{"compound": "Li2MnV(PO4)2", "space_group": "No. 11", "method": "r2SCAN+U shifted to the HSE06 gap", "n∞": 1.69, "high-frequency dielectric constant": 2.87, "refractive index n (λ = 589 nm)": 1.71, "zero-frequency electronic birefringence Δn(0)": 0.019, "Δn at 589 nm": 0.019, "Abbe number Vd": 59}